Simulation summary

tetragonal Ge1 Hg2 P4 Si1 (space group I-4, #82)
functional: HSE06, on the structure from r2SCANh
HSE06 electronic dielectric constant: 11.54

NaAlTe2 (space group I4/mcm)
functional: HSE06, on the structure from r2SCAN+rVV10
HSE06 electronic dielectric constant: 6.65

orthorhombic Pd1 S1 Se1 (space group P2_12_12_1, #19)
functional: HSE06, on the structure from r2SCAN+rVV10
HSE06 electronic dielectric constant: 10.51

cubic Sc2O3
functional: HSE06, on the structure from r2SCAN0
HSE06 electronic dielectric constant: 3.93
measured: electronic permittivity = 4 (square of refractive index)

monoclinic Ba1 O3 Sn2 (space group C2/c, #15)
functional: HSE06, on the structure from r2SCAN+rVV10
HSE06 electronic dielectric constant: 5.26

tetragonal Ag1 Al3 As2 Te2 (space group P-4m2, #115)
functional: HSE06, on the structure from r2SCAN+rVV10
HSE06 electronic dielectric constant: 7.74

BaHgS2 (space group Pmc21)
functional: HSE06, on the structure from r2SCANh
HSE06 electronic dielectric constant: 5.59

Ba3SiO5 (space group I4/mcm)
functional: HSE06, on the structure from r2SCAN+rVV10
HSE06 electronic dielectric constant: 3.44

orthorhombic O5 Sc2 Ti1 (space group Cmc2_1, #36)
functional: HSE06, on the structure from r2SCAN+rVV10
HSE06 electronic dielectric constant: 4.04

tetragonal Br4 Se1 Tl2 (space group I4/mmm, #139)
functional: HSE06, on the structure from HSEsol
HSE06 electronic dielectric constant: 4.57

orthorhombic O1 V1 (space group Pmmn, #59)
functional: HSE06, on the structure from r2SCAN+U
HSE06 electronic dielectric constant: 5.52

Rb2TeF7 (space group C2/c)
functional: HSE06, on the structure from r2SCAN
HSE06 electronic dielectric constant: 2.26

tetragonal Li1 O4 Ti1 V1 (space group P4_3, #78)
functional: HSE06, on the structure from r2SCAN+U
HSE06 electronic dielectric constant: 4.52

rhombohedral Cu1 O3 Ta1 (space group R-3c, #167)
functional: HSE06, on the structure from r2SCANh
HSE06 electronic dielectric constant: 6.00

orthorhombic P1 Pd1 S1 (space group Pbcn, #60)
functional: HSE06, on the structure from r2SCAN+rVV10
HSE06 electronic dielectric constant: 10.34

Tl4Nb2O7 (space group P-3m1)
functional: HSE06, on the structure from r2SCAN
HSE06 electronic dielectric constant: 4.28